{"formula": "GaSc7Y8O24", "sg": "P-1", "xc": "r2SCAN0", "density [g/cm³]": 5.15, "energy above competing phases [meV/atom]": 26}
{"formula": "orthorhombic perovskite RhPrO3", "xc": "r2SCAN meta-GGA", "density [g/cm³]": 7.85, "energy above competing phases [meV/atom]": -68}